GGA-PBEsol run on Mg₃Pb₃Se₅Te in #156 finished: electron band mass = 0.73 m_e
LDA run on Ga4SeS3Te2 in Cm (remark: doubtful) finished: electron band mass = 0.33 m_e
HSE run on MgGeTeO₆ in #149 finished: electron band mass = 0.37 m_e
r2SCAN+rVV10 run on Ga₂In₂Se₃Te in #8 finished: electron band mass = 0.12 m_e